Within r2SCAN meta-GGA, BiZn2O2(AsO4) (Pnma) is found to have an ion-clamped dielectric constant (r²SCAN) of 4.05.